K₃Ta₂PbO₉ (P-3m1), Pb_Ta×, 30 atoms per supercell by DFT-r2SCAN => mean radial shift ⟨Δr⟩ of the defect's first neighbours (negative if inward) 0.118 angstrom, largest displacement of a host atom 0.130 angstrom
MoRh2 (Cmcm), neutral Mo-on-Rh antisite (next to 4 Mo and 8 Rh), 36-atom cell by DFT-r2SCAN => mean radial shift ⟨Δr⟩ of the defect's first neighbours (negative if inward) -0.001 angstrom, largest displacement of a host atom 0.057 angstrom
TiMnTe₄ (P-3m1), V_Ti×, 24 atoms per supercell by r²SCAN+rVV10 => mean radial shift ⟨Δr⟩ of the defect's first neighbours (negative if inward) -0.029 angstrom, largest displacement of a host atom 0.072 angstrom
CuSnBiSe₃ (P2₁/m), V_Sn×, 24 atoms per supercell by DFT-r2SCAN => mean radial shift ⟨Δr⟩ of the defect's first neighbours (negative if inward) 0.015 angstrom, largest displacement of a host atom 0.999 angstrom
Sr₂CuF₆ (Cmce), V_Sr×, 36 atoms per supercell by DFT-PBEsol => mean radial shift ⟨Δr⟩ of the defect's first neighbours (negative if inward) 0.349 angstrom, largest displacement of a host atom 0.633 angstrom
GaAl₄P₂Sb₃ (Imm2), V_P×, 30 atoms per supercell by DFT-r2SCAN => mean radial shift ⟨Δr⟩ of the defect's first neighbours (negative if inward) -0.287 angstrom, largest displacement of a host atom 0.666 angstrom
In₂Al₂N₃P (Pm), Al_In× (next to 2 N and 2 P), -2.4% biaxial strain in the (001) plane of the ordered structure, 32-atom supercell by DFT-PBEsol => mean radial shift ⟨Δr⟩ of the defect's first neighbours (negative if inward) -0.206 angstrom, largest displacement of a host atom 0.221 angstrom
Mg₃IrZn₈ (Cm), V_Zn× (site 2 of 4), 36 atoms per supercell by DFT-r2SCAN => mean radial shift ⟨Δr⟩ of the defect's first neighbours (negative if inward) -0.076 angstrom, largest displacement of a host atom 0.104 angstrom
Fe₃Co₄ (R-3m), V_Fe× (next to 7 Co and 1 Fe), 28 atoms per supercell by DFT-PBEsol => mean radial shift ⟨Δr⟩ of the defect's first neighbours (negative if inward) -0.053 angstrom, largest displacement of a host atom 0.134 angstrom
La₆P₅S (C2/m), V_P× (site 2 of 3), 36 atoms per supercell by DFT-r2SCAN => mean radial shift ⟨Δr⟩ of the defect's first neighbours (negative if inward) 0.072 angstrom, largest displacement of a host atom 0.077 angstrom
Rb2NiBr4Cl2 (I4/mmm), neutral Rb vacancy, 36-atom cell by DFT-r2SCAN => mean radial shift ⟨Δr⟩ of the defect's first neighbours (negative if inward) 0.028 angstrom, largest displacement of a host atom 0.131 angstrom
Y₃NiIn₃Si₂ (P31m), Y_In×, 27 atoms per supercell by DFT-r2SCAN => mean radial shift ⟨Δr⟩ of the defect's first neighbours (negative if inward) 0.036 angstrom, largest displacement of a host atom 0.108 angstrom
ordered Sn₀.₂₅Si₀.₇₅ (C2/m), Sn_Si× (site 2 of 3), 32 atoms per supercell by DFT-r2SCAN => mean radial shift ⟨Δr⟩ of the defect's first neighbours (negative if inward) 0.155 angstrom, largest displacement of a host atom 0.204 angstrom
Sc₄Cu₂ZnAl (R-3m), V_Cu×, 32 atoms per supercell by DFT-r2SCAN => mean radial shift ⟨Δr⟩ of the defect's first neighbours (negative if inward) -0.013 angstrom, largest displacement of a host atom 0.189 angstrom
ScSb₃Se₄Te₂ (P1), V_Sb× (site 2 of 3), 30 atoms per supercell by r²SCAN+D3(BJ) => mean radial shift ⟨Δr⟩ of the defect's first neighbours (negative if inward) 0.038 angstrom, largest displacement of a host atom 0.191 angstrom
Hf₃AuCu₂Zn₃ (P31m), V_Cu×, 27 atoms per supercell by DFT-r2SCAN => mean radial shift ⟨Δr⟩ of the defect's first neighbours (negative if inward) -0.042 angstrom, largest displacement of a host atom 0.078 angstrom
V₂OF₄ (P-1), Vac_O×, 28 atoms per supercell by DFT-HSE06 => mean radial shift ⟨Δr⟩ of the defect's first neighbours (negative if inward) 0.207 angstrom, largest displacement of a host atom 0.227 angstrom
Ti₂VO₆ (P4₂/mnm), Vac_Ti×, 36 atoms per supercell by DFT-PBEsol => mean radial shift ⟨Δr⟩ of the defect's first neighbours (negative if inward) 0.133 angstrom, largest displacement of a host atom 0.248 angstrom
Pd8Zn2Se (P4/mmm), neutral Pd-on-Se antisite, 44-atom cell by DFT-r2SCAN => mean radial shift ⟨Δr⟩ of the defect's first neighbours (negative if inward) 0.064 angstrom, largest displacement of a host atom 0.072 angstrom
AsSeCl (C2/m), As_Se×, 36 atoms per supercell by rVV10 => mean radial shift ⟨Δr⟩ of the defect's first neighbours (negative if inward) -0.106 angstrom, largest displacement of a host atom 0.175 angstrom
CaLaTi2O6 (R32), neutral Ca-on-La antisite, 40-atom cell by DFT-PBEsol => mean radial shift ⟨Δr⟩ of the defect's first neighbours (negative if inward) -0.032 angstrom, largest displacement of a host atom 0.034 angstrom
Y9Al3N2 (P-3m1), neutral Al-on-Y antisite (13-fold site), 28-atom cell by DFT-r2SCAN (remark: doubtful: the result may have an error that comes from the set-up or the analysis) => mean radial shift ⟨Δr⟩ of the defect's first neighbours (negative if inward) -0.198 angstrom
HfAgZn (I4mm), V_Zn×, 27 atoms per supercell by DFT-PBEsol => mean radial shift ⟨Δr⟩ of the defect's first neighbours (negative if inward) -0.006 angstrom, largest displacement of a host atom 0.219 angstrom
YLF (LiYF₄), Li_Y×, 24 atoms per supercell by DFT-HSE06 (remark: doubtful: the cell, or its vacuum, may be too small for this result) => mean radial shift ⟨Δr⟩ of the defect's first neighbours (negative if inward) 0.178 angstrom, largest displacement of a host atom 0.569 angstrom
HfZrPtTe6 (P3m1), neutral Te vacancy (site 4 of 6), 36-atom cell by r²SCAN+D3(BJ) => mean radial shift ⟨Δr⟩ of the defect's first neighbours (negative if inward) 0.109 angstrom, largest displacement of a host atom 0.109 angstrom
VPd14Ga (P4/mmm), neutral Ga-on-Pd antisite (site 5 of 5), 32-atom cell by DFT-r2SCAN => mean radial shift ⟨Δr⟩ of the defect's first neighbours (negative if inward) -0.036 angstrom, largest displacement of a host atom 0.379 angstrom
Pd₄Ag₃Te (I4/mmm), V_Ag× (14-fold site), 32 atoms per supercell by DFT-r2SCAN => mean radial shift ⟨Δr⟩ of the defect's first neighbours (negative if inward) -0.056 angstrom, largest displacement of a host atom 0.179 angstrom
Sc₅Cu₂ (C2/c), V_Sc× (next to 4 Cu and 8 Sc), 28 atoms per supercell by DFT-r2SCAN => mean radial shift ⟨Δr⟩ of the defect's first neighbours (negative if inward) -0.066 angstrom, largest displacement of a host atom 0.486 angstrom
Hf2AlN MAX phase (P63/mmc), neutral Al-on-Hf antisite, 32-atom cell by DFT-r2SCAN => mean radial shift ⟨Δr⟩ of the defect's first neighbours (negative if inward) -0.086 angstrom, largest displacement of a host atom 0.095 angstrom
HfTiN (C2/m), Ti_Hf×, 36 atoms per supercell by DFT-r2SCAN => mean radial shift ⟨Δr⟩ of the defect's first neighbours (negative if inward) -0.033 angstrom, largest displacement of a host atom 0.036 angstrom
Zr6NbC7 (R-3m), neutral Zr vacancy (site 1 of 3), 42-atom cell by DFT-r2SCAN (remark: doubtful: the cell's symmetry or starting geometry may have kept it from a lower structure) => mean radial shift ⟨Δr⟩ of the defect's first neighbours (negative if inward) 0.140 angstrom, largest displacement of a host atom 0.144 angstrom
Sr₂CaPd₃Sb₄ (P-4m2), V_Sr×, 30 atoms per supercell by DFT-r2SCAN => mean radial shift ⟨Δr⟩ of the defect's first neighbours (negative if inward) 0.072 angstrom, largest displacement of a host atom 0.850 angstrom